DFT results

[Boltzmann equation in the hybrid HSE06] Tl2Au4S3 (space group Pmmn), temperature: 300: mean width of the phonons, as a share of their frequency, in HSE06 at 300 K = 8.9 %
[Boltzmann equation in the hybrid HSE06] BaNiO3 (space group P63cm), temperature: 300: mean width of the phonons, as a share of their frequency, in HSE06 at 300 K = 1.4 %, share of the lattice thermal conductivity that is tunnelling between modes at 300 K by the Boltzmann equation in HSE06 = 6.45 %
[Boltzmann equation in the hybrid HSE06] Y4Bi3O6F9 (space group Pc), temperature: 300: mean width of the phonons, as a share of their frequency, in HSE06 at 300 K = 6.1 %, share of the lattice thermal conductivity that is tunnelling between modes in HSE06 at 300 K = 54 %